Simulation summary

We ran optPBE-vdW on Ti2PtNiGe2 [P-4m2] and found that its calculated widest gap near the Fermi level is 0.360 eV and its calculated gap between filled and empty levels is 0.360 eV.
We ran PBEsol+DMFT on a Na_Zr center (next to 4 Nb, 4 Zn and 6 Zr) in Zr4NbZn3 [P4/mmm] (doped with 25% sodium) and found that its largest lasting moment of a d shell in the paramagnet is 0.176 μB and its largest instantaneous moment of a d shell is 1.816 μB.